Computed values

At the r2SCAN+rVV10 with HSE06 band edges level, cubic Ag (110) on top of triclinic Te3SeO8 (001) (remark: this method failed a lab check: a barrier's change between two metals on one substrate) shows an electron barrier of 0.658 eV and a hole barrier of 3.26 eV.
According to r2SCAN with HSE06 band edges, the Ta/BAs (001) contact (remark: this method failed a lab check: a barrier's change between two contacts on one III–V crystal; this method failed a lab check: a barrier's change between two nitrides or other such compounds on Si or Ge) has an electron barrier of 0.682 eV and a hole barrier of 1.08 eV.